First-principles data

monoclinic K₂MgBe₂Se₄ in C2/m, monoclinic was studied in r²SCAN, where its convex hull distance ΔE_hull equals 16 meV atom⁻¹, its E_coh per atom equals 3.57 eV atom⁻¹ and its crystallographic density D_x equals 3.53 g/cm³.

RbP15 in P-1 was studied in r2SCAN+rVV10, where its in-plane m_e* equals 0.93 m_e, its density-of-states mass of conduction electrons equals 1.2 m_e, its effective conduction band density of states (300 K) equals 3.1e+19 cm^-3, its E_CB2 − E_CB1 equals 0.14 eV, its m_h equals 3.6 m_e and its in-plane hole effective mass equals 2.8 m_e.

cubic Rb₂YbCuCl₆ in Fm3̄m, cubic was studied in HSE, where its computed bandgap energy equals 1.28 eV.

YGa5 in Cmmm was studied in r²SCAN, where its volume equals 18.8 Å3/atom.